Task: estimate the BLYP result for FeCoZnSi (No. 216).
Answer: density of states at the Fermi energy 1.304 states/eV per atom, mean Fermi speed 1.924 10⁵ m/s, spin polarisation of the electronic states near the Fermi level -71.25 % and maximum local spin moment 2.521 μB

Q: What does HSE06@PBE give for YInGa2Al2Sb6 (No. 8)?
A: The calculated direct gap Eg,dir is 0.859 eV.